DFT results

- monoclinic Al₃B₅N₆Sb₂ (Pm, monoclinic): HSE06 (remark: doubtful: it includes the strain energy of another functional's geometry) enthalpy of formation -0.24 eV/atom
- rhombohedral Ga₈NAs₄Sb₃ (R3m, rhombohedral): r²SCAN enthalpy of formation -0.20 eV/atom
- LaPt2Pb2 (P4/nmm): PET-OMAD-S (machine-learned potential) enthalpy of formation -0.50 eV/atom
- cubic Na₂IrBr₆ (Fm3̄m, cubic): PET-OMat-S (machine-learned potential) enthalpy of formation -0.89 eV/atom
- rhombohedral Li₂SiWO₆ (R3̄, rhombohedral), R3̄-ordered, unlike-pair fraction 0%: vdW-DF-C09 (remark: doubtful: it includes the strain energy of another functional's geometry) enthalpy of formation -2.33 eV/atom
- orthorhombic Nb₂InSn₃ (Fdd2, orthorhombic): HSE06 enthalpy of formation -0.13 eV/atom
- tetragonal PSO (I4/mmm, tetragonal): PBEsol enthalpy of formation -0.30 eV/atom
- orthorhombic ZrMoGe₄ (F222, orthorhombic): r²SCAN enthalpy of formation -0.25 eV/atom
- orthorhombic AgCu₂PTe₄ (Ama2, orthorhombic): PBEsol (remark: doubtful: it relaxed to a cell whose proportions differ from the given one's by over 8%) enthalpy of formation 0.09 eV/atom
- rhombohedral Lu₄Si₃GeO₁₄ (R3̄m, rhombohedral): r²SCAN enthalpy of formation -3.27 eV/atom
- tetragonal Au₃Ni₅ (I4̄m2, tetragonal), magnetic ordering: ferromagnetic: BLYP (remark: doubtful: it includes the strain energy of another functional's geometry) enthalpy of formation 0.16 eV/atom
- monoclinic niobium oxydiiodide (NbOI₂) (C2/m, monoclinic): MACE-MPA-0+D3(BJ) (machine-learned potential) enthalpy of formation -1.56 eV/atom
- monoclinic YBi₃Mo₄N₁₂ (C2, monoclinic): vdW-DF3-opt2 enthalpy of formation -0.28 eV/atom
- tetragonal MgCdRh₈Zn₄Ge₂ (I4/mmm, tetragonal): WC (remark: doubtful: it includes the strain energy of another functional's geometry) enthalpy of formation -0.47 eV/atom
- orthorhombic Si₄CSn₃ (Pmm2, orthorhombic): PBEsol enthalpy of formation 0.36 eV/atom
- triclinic WMoRu₅Ir (P1, triclinic): r²SCAN enthalpy of formation -0.15 eV/atom
- In3GaAs2Sb2 (Pm): HSE06 (remark: doubtful: it includes the strain energy of another functional's geometry) enthalpy of formation -0.24 eV/atom
- cubic RhCu₇ (Fm3̄m, cubic): HSE06 enthalpy of formation -0.01 eV/atom
- hexagonal AuCu₆In (P6̄m2, hexagonal): RPA@r²SCAN enthalpy of formation -0.04 eV/atom
- orthorhombic In₃Ga₅N₅As₃ (Pmm2, orthorhombic): HSE06 (remark: doubtful: it includes the strain energy of another functional's geometry) enthalpy of formation -0.10 eV/atom
- hexagonal TaW₃Se₈ (P6̄m2, hexagonal): HSE06 (remark: doubtful: it includes the strain energy of another functional's geometry) enthalpy of formation -0.69 eV/atom
- hexagonal ScCu₂Al₃ (P6/mmm, hexagonal): r²SCAN enthalpy of formation -0.38 eV/atom
- tetragonal Sr₂ZnBN₃ (P4/mmm, tetragonal): PBEsol enthalpy of formation -0.61 eV/atom
- trigonal Ti₄S₅Se₂Te (P3m1, trigonal): LDA (remark: doubtful: it includes the strain energy of another functional's geometry) enthalpy of formation -1.22 eV/atom
- tetragonal Ni₉ZnGa₂ (P4/mmm, tetragonal): PET-OMat-S (machine-learned potential) enthalpy of formation -0.22 eV/atom
- orthorhombic BaLaNS (Pca2₁, orthorhombic): r²SCAN+D4 (remark: doubtful: it includes the strain energy of another functional's geometry) enthalpy of formation -1.95 eV/atom
- Pd3AgSn2Sb6 (R-3): r²SCAN enthalpy of formation -0.19 eV/atom
- trigonal Ti₂WS₂Se₄ (P3m1, trigonal): rev-vdW-DF2 enthalpy of formation -0.95 eV/atom
- hexagonal Y₂Ir₆Al₃B (P6̄m2, hexagonal): r²SCAN enthalpy of formation -0.81 eV/atom
- Heusler TiRu2Al (Fm-3m): LDA enthalpy of formation -0.77 eV/atom
- monoclinic Sr₃TeS₆ (C2/m, monoclinic): vdW-DF3-opt2 (remark: doubtful: it includes the strain energy of another functional's geometry) enthalpy of formation -1.20 eV/atom
- Cr13CoIr2 (P4/mmm): vdW-DF2 (remark: doubtful: it includes the strain energy of another functional's geometry) enthalpy of formation 0.11 eV/atom